{"formula": "monoclinic LiPu2F8", "sg": "C2/m, monoclinic", "xc": "HSE06", "theoretical band gap [eV]": 0.00}
{"formula": "triclinic C5H14Cl2N2O3Pt", "sg": "P-1, triclinic", "xc": "HSE06", "theoretical band gap [eV]": 4.03}
{"formula": "tetragonal Ti3Pd4As4", "sg": "I-42m, tetragonal", "xc": "HSE06", "theoretical band gap [eV]": 1.14}
{"formula": "rhombohedral Ba3UZrS6", "sg": "R-3c, rhombohedral", "xc": "HSE06", "theoretical band gap [eV]": 0.61}
{"formula": "monoclinic Hg2BrF3", "sg": "C2/m, monoclinic", "xc": "HSE06", "theoretical band gap [eV]": 2.44}
{"formula": "tetragonal Bi2OSe2", "sg": "P4/nmm, tetragonal", "xc": "HSE06", "theoretical band gap [eV]": 1.10}
{"formula": "rhombohedral FeV3(PO4)6", "sg": "R3, rhombohedral", "xc": "HSE06", "theoretical band gap [eV]": 2.47}
{"formula": "monoclinic In4Sn3Bi2", "sg": "C2/m, monoclinic", "xc": "r2SCAN+rVV10", "theoretical band gap [eV]": 0.00}
{"formula": "tetragonal Ba2CrO5", "sg": "I4mm, tetragonal", "xc": "HSE06", "theoretical band gap [eV]": 2.54}
{"formula": "monoclinic Na2B2S7", "sg": "C2/c, monoclinic", "xc": "HSE06", "theoretical band gap [eV]": 3.52}
{"formula": "rhombohedral Ca3Cd3CoO8", "sg": "R-3m, rhombohedral", "xc": "HSE06", "theoretical band gap [eV]": 2.63}
{"formula": "tetragonal HfRhIr2", "sg": "P4/mmm, tetragonal", "xc": "r²SCAN", "theoretical band gap [eV]": 0.00}